Formula	System	Method	d_min(Sn–Sb), q = +1 [Å]	Δr(Sn) from the lattice site, q = +1 [Å]
cubic gallium antimonide	tin at the gallium position	DD-RSH-CAM	2.77	0.04